Computed values

PBE+D3(BJ) predicts that a nanosheet of SnVS<sub>2</sub>Se<sub>2</sub> in C2/m, No. 12 (N = 2 layers) has a net moment of 0.2 μB per atom. GGA-PBEsol gives V<sub>2</sub>TiHfO<sub>8</sub> in Cm, No. 8 a lattice constant a of 12.40 Å, a lattice constant b of 3.777 Å and a lattice constant c of 6.546 Å. r²SCAN+D3(BJ) predicts that a nanosheet of MoWS<sub>2</sub>Te<sub>2</sub> in Cm, No. 8 (N = 2 layers) has a mean electron mass of 0.47 electron masses. MACE-MPA-0 (machine-learned potential) gives a neutral missing Ge atom (v<sub>Ge</sub>) in SiGe in C2/c, No. 15 (32-atom supercell, Ge-rich conditions) a defect formation energy of 1.5 eV. GGA-PBEsol gives SnGeCSi5 in Cm (remark: doubtful: the cell and its end members may not have kept one structure) an energy of mixing from SnGe2Si5 and SnC2Si5 in the Cm structure of 139.6 meV/atom. GGA-PBE gives substitutional B on the C site (B<sub>C</sub>) in Zr<sub>3</sub>CN<sub>2</sub> in P-1, No. 2 (sublattice concentration 1/4) a lattice constant a of 3.288 Å, a lattice constant b of 5.701 Å, a lattice constant c of 8.690 Å, a mean distance from the doped site to its 6 nearest neighbours of 2.336 Å and a change in volume per atom of 0.963 %. PET-OMat-S+D3(BJ) (machine-learned potential) predicts that Hf3SSe5 in Cm has a volume of 24 Å³ per atom. LDA gives the (100) surface plane of Ga<sub>3</sub>As<sub>2</sub>P in I-4m2, No. 119 (10.0 Å slab) a calculated band gap of 0.7 eV.